Calculated properties

- ordered Sc0.6Al0.4N in C2/m: r2SCAN meta-GGA electron effective mass 0.35 m_e